{"formula": "ZrCp(NMe2)3 adsorbed on hydroxylated monoclinic ZrO2(-111), with 4.5 bridging OH per nm²", "case": "molecularly adsorbed at 0.75 per nm²", "xc": "r2SCAN+rVV10", "minimum N-Zr distance between adsorbate N and surface Zr [angstrom]": 2.50, "minimum Zr-O distance between adsorbate Zr and surface O [angstrom]": 2.23, "largest change in zirconium-nitrogen bond length on adsorption [angstrom]": 0.278, "largest change in zirconium-carbon bond length on adsorption [angstrom]": -0.049, "largest change in carbon-nitrogen bond length on adsorption [angstrom]": 0.025}